| Crystal | Space group | Case | Theory | Conduction-electron plasma energy [eV] |
|---|---|---|---|---|
| ScRh₄Ir | C2/m | - | r2SCAN, from the optical spectrum | 5.09 |
| PtAsS | P2₁3 | wavelength: 633, thickness: 200 | PBEsol, from the optical spectrum | 3.38 |
| CaLuRh₄ | F-43m | wavelength: 633, thickness: 10 | PBEsol, from the optical spectrum | 4.52 |
| SeIBr₂ | Imm2 | - | r2SCAN+rVV10, from the optical spectrum | 3.64 |